DFT results

compound; case; theory; density of electronic states g(E) within roughly 0.4 eV on either side of the Fermi level [states/eV per atom]; strain energy per atom [meV atom⁻¹]; uniaxial stress σ (positive in tension) [GPa]
Ni₆Nb₇ mu phase; +2% uniaxial strain parallel to [1-100]; DFT (PBEsol); 1.039; 4.268; 5.145